DFT results

compound & functional & reactant Y-N distance to the leaving group [angstrom] & total bond order to the leaving ligand (Wiberg-Mayer analysis) & relaxed bond force constant k_relaxed for the bond that dissociates [N/m] & net Bader charge on the leaving group in the reactant [e] & non-ZPE-corrected dissociation energy to fragments in their unrelaxed geometries [kJ mol⁻¹] \\
\hline
gas-phase reaction YCl2(NiPr2) → YCl2 + NiPr2 & PBE0-D3(BJ) & 2.109 & 0.89 & 249 & -0.59 & 395 \\